Q: What does SevenNet-l3i5 (machine-learned potential) give for Ta5WMo6 (Immm) (remark: without LO-TO splitting)?
A: The highest zone-center phonon frequency is 198 cm⁻¹.

Task: estimate the LDA result for ordered GaP0.75As0.25 (R3m, no. 160) (remark: doubtful).
Answer: mean electron effective mass 0.31 electron masses

Q: What does HSE06 give for In2S3 (R-3c)?
A: The mean electron effective mass is 0.11 electron masses.

Task: estimate the r2SCAN result for Mg2CoAl (P6_3/mmc, no. 194).
Answer: density 3.380 g/cm³, mean distance to the nearest neighbour 2.620 Å, lattice constant a 4.214 Å, lattice constant c 8.596 Å and mean distance from the Co site to its 11 nearest neighbours 2.726 Å

Q: What does PBEsol give for Pd2Al3 (P6_3/mmc, no. 194) (under 6 GPa)?
A: The volume is 16.1 Å³ per atom.

Q: What does r²SCAN+D3(BJ) give for C2H7N3S2 (P-1, no. 2) (under 2 GPa) (remark: doubtful)?
A: The hole mass (harmonic mean over directions) is 3.633 m_e.

Task: estimate the r²SCAN+D3(BJ) result for CO2 phase III.
Answer: hole mass (harmonic mean over directions) 2.818 m_e

Q: What does BEEF-vdW give for Sr2RuAlO6 (Fm-3m, no. 225) ((001)-plane biaxial strain: +1%) (remark: not the ground state)?
A: The volume is 12.0 Å³ per atom.

Task: estimate the PET-OMat-S (machine-learned potential) result for CsRbRuCl4Br2 (I-4m2, no. 119).
Answer: formation energy -1.33 eV per atom

Task: estimate the HSE06 result for BeZn5Se2Te4 (P3m1).
Answer: volume 25.9 Å³ per atom

Task: estimate the rev-vdW-DF2 result for ZrGeO4 (P4/nbm, no. 125) ((001)-plane biaxial strain: +2%).
Answer: computed smallest direct gap 3.306 eV

Q: What does EAM (force field) give for PdAuCu3 (C2/c, no. 15) ([010], [100] shear strain component = +1.5%)?
A: The energy relative to the unstrained cell is 0.408 meV/atom and the shear stress is 0.642 GPa.